Computed values

HSE06 on r2SCAN geometries run on amorphous indium gallium oxide with an atomic In:Ga ratio of 2:1, In atom (bonded to 6 O; 3.83 Å from the defect) at interstitial H (charge -1; as H on metal; nearest metals Ga at 1.6 Å, In at 2.3 Å, In at 2.9 Å, In at 3.5 Å and In at 3.6 Å) (remark: such values missed their lab check, which had only other elements; a learned potential made the glass; usually not the lowest form at this charge; includes a lasting rearrangement of the glass) finished: quadrupole coupling C_Q of ¹¹⁵In = 193 MHz
r2SCAN run on amorphous indium zinc oxide with an atomic In:Zn ratio of 2:1, In atom (bonded to 6 O; to 5 O without the defect; 2.77 Å from the defect) at interstitial H (charge -1; as a hydroxyl; nearest metals Zn at 2.5 Å, Zn at 2.6 Å, In at 2.7 Å, In at 2.8 Å and In at 2.9 Å) (remark: such values missed their lab check, which had only other elements; a learned potential made the glass; metals trap two of the electrons, and in HSE06 such forms are almost never as stable as charge +1; includes a lasting rearrangement of the glass; the sign means little, as η is near 1) finished: quadrupole coupling C_Q of ¹¹⁵In = -189 MHz, field-gradient asymmetry η = 0.98
r2SCAN run on amorphous indium gallium oxide with an atomic In:Ga ratio of 3:1, In atom (with a share of the trapped electrons; neighbours O at 2.11, 2.11, 2.26 and 2.42 Å; nearest metal Ga at 2.74 Å; 1.66 Å from the defect) at an O vacancy with one H 3.6 Å away (charge -1; as H on metal; the missing O was bonded to 3 In and 1 Ga; the metals nearest to the vacant site are Ga at 1.3 Å, In at 1.7 Å, In at 2.6 Å, In at 2.6 Å and In at 3.7 Å) (remark: such values missed their lab check, which had only other elements; a learned potential made the glass; metals trap two of the electrons, and in HSE06 such forms are almost never as stable as charge +1) finished: quadrupole coupling C_Q of ¹¹⁵In = -279 MHz, field-gradient asymmetry η = 0.65
HSE06 on r2SCAN geometries run on amorphous indium zinc oxide with an atomic In:Zn ratio of 5:1, In atom (bonded to 6 O at 2.09 to 2.43 Å), quenched sample no. 4, free of defects (remark: such values missed their lab check, which had only other elements; a learned potential made the glass) finished: quadrupole coupling C_Q of ¹¹⁵In = 103 MHz
HSE06 on r2SCAN geometries run on amorphous In-Ga-Zn oxide (In:Ga:Zn = 2:3:1), In atom (with a share of the trapped electrons; neighbours O at 2.14, 2.19 and 2.23 Å; nearest metal Ga at 2.99 Å; 1.63 Å from the defect) at an O vacancy (charge 0; the missing O was bonded to 1 In and 2 Ga; nearest metals In at 1.6 Å, Ga at 1.8 Å, Ga at 2.1 Å, In at 2.9 Å and In at 3.6 Å) (remark: such values missed their lab check, which had only other elements; a learned potential made the glass; the sign means little, as η is near 1) finished: quadrupole coupling C_Q of ¹¹⁵In = -201 MHz, field-gradient asymmetry η = 0.94
HSE06 on r2SCAN geometries run on amorphous InGaZnO_x (In/Ga/Zn molar ratio 3/1/1), In atom (bonded to 6 O at 2.08 to 2.39 Å), quenched sample no. 8, free of defects (remark: such values missed their lab check, which had only other elements; a learned potential made the glass) finished: quadrupole coupling C_Q of ¹¹⁵In = -236 MHz
LAK on r2SCAN geometries run on amorphous indium zinc oxide with an atomic In:Zn ratio of 1:2, In atom (bonded to 6 O; 4.00 Å from the defect) at an O vacancy holding one H (charge +1; as H on metal; the missing O was bonded to 2 In and 2 Zn; nearest metals Zn at 1.9 Å, In at 2.1 Å, In at 2.2 Å, Zn at 2.7 Å and Zn at 3.4 Å) (remark: such values missed their lab check, which had only other elements; a learned potential made the glass; includes a lasting rearrangement of the glass) finished: quadrupole coupling C_Q of ¹¹⁵In = 288 MHz
r2SCAN run on amorphous InGaZnO_x (In/Ga/Zn molar ratio 3/2/1), In atom (bonded to 6 O at 2.10 to 2.37 Å), quenched sample no. 3, free of defects (remark: such values missed their lab check, which had only other elements; a learned potential made the glass) finished: quadrupole coupling C_Q of ¹¹⁵In = 150 MHz, field-gradient asymmetry η = 0.68